Simulation summary

## Ti5Ni2Si2Ge2 (P3m1)
GGA-PBEsol results
computed E$_{gap}$: 0.00 eV

## cubic HfFe$_{2}$Al (No. 221)
TM results
remark: doubtful: it includes the strain energy of another functional's geometry
heat of formation: -0.30 eV/atom

## monoclinic Pb$_{3}$HgSSe$_{3}$ (No. 8)
LDA results
frequency of the lowest Γ-point optical mode (negative values denote imaginary frequencies): 29.44 1/cm

## trigonal RuAgF$_{6}$ (No. 163)
SevenNet-0 (machine-learned potential) results
heat of formation: -1.56 eV/atom

## rhombohedral NiPtO$_{3}$ (No. 148)
LDA results
remark: doubtful: it includes the strain energy of another functional's geometry
heat of formation: -0.88 eV/atom

## Ti7Te (Fm-3m), at 12 GPa
r²SCAN results
atomic volume: 16.0 A^3/atom

## tetragonal ScHfGa (No. 129)
v2-sregTM results
computed E$_{gap}$: 0.00 eV

## monoclinic Sr$_{3}$MoO$_{6}$ (No. 14), at 8 GPa
HSE results
computed E$_{gap}$: 3.77 eV

## tetragonal Rh$_{2}$CoNiAl$_{4}$ (No. 123)
r²SCAN results
computed E$_{gap}$: 0.00 eV

## romarchite (tin monoxide), +1.2% uniaxial strain along [110]
rVV10 results
strain energy per atom: 1.238 meV atom⁻¹
uniaxial stress σ (positive in tension): 1.769 GPa

## Ag3GeTe4 (Pmn21)
GGA-PBEsol results
atomic volume: 29.9 A^3/atom

## tetragonal ZrNbNi$_{2}$Si$_{4}$ (No. 99)
BLYP results
computed E$_{gap}$: 0.00 eV

## tetragonal LaAu$_{4}$Al$_{3}$ (No. 123), on the lattice of LaAu4Ga3
r²SCAN results
elastic stiffness constant C$_{44}$: 23.24 GPa
isotropic Poisson ratio (VRH): 0.378
longitudinal acoustic velocity (polycrystalline average): 3.607 km/s
polycrystalline shear wave velocity: 1.599 km/s
θ$_{D}$ from the mean sound velocity: 197.6 K

## orthorhombic TaNbN$_{2}$ (No. 51)
r²SCAN results
DOS within ~0.2 eV of E$_{F}$: 0.168 states/eV per atom

## tetragonal WAl$_{3}$ (No. 139)
PET-OMat-S (machine-learned potential) results
heat of formation: -0.13 eV/atom

## orthorhombic AuSi$_{4}$ (No. 68)
optB88-vdW results
atomic volume: 16.9 A^3/atom

## monoclinic C$_{6}$H$_{6}$IP (No. 11), -2.4% uniaxial strain along [010]
optB88-vdW results
atomic volume: 12.7 A^3/atom

## tetragonal HgBe$_{6}$Te$_{7}$ (No. 119)
r²SCAN results
density: 5.600 g/cm3
average nearest-neighbour interatomic distance: 2.486 Å
a: 4.071 Å
c lattice constant: 41.08 Å
mean distance d$_{avg}$ of the 4 nearest atoms from the Be site: 2.466 Å

## orthorhombic La$_{3}$Pb$_{7}$ (No. 65)
PET-OMat-S (machine-learned potential) results
Hill shear modulus: 23.89 GPa
Young's modulus (Voigt–Reuss–Hill average): 60.44 GPa
isotropic Poisson ratio (VRH): 0.265
longitudinal acoustic velocity (polycrystalline average): 2.754 km/s
polycrystalline shear wave velocity: 1.557 km/s
θ$_{D}$ from the mean sound velocity: 163.3 K

## Pd2CoNiSb8 (P-1), +0.75% biaxial strain in the (001) plane
HSE results
atomic volume: 21.5 A^3/atom

## WMo$_{2}$S$_{6}$, 2D sheet, +3% biaxial strain in its plane
HSE results
VBM depth below vacuum: 6.15 eV

## cubic MgHf$_{3}$N (No. 221)
PET-OMat-S (machine-learned potential) results
frequency of the lowest Γ-point optical mode (negative values denote imaginary frequencies): 123.8 1/cm

## GaAlSe2 (P-6m2)
r2SCAN+D3(BJ) results
electron band mass: 0.57 m₀

## cubic bismuth iridate (No. 227), +1.5% biaxial strain in the (111) plane
AM05 results
DOS within ~0.4 eV of E$_{F}$: 0.351 states/eV per atom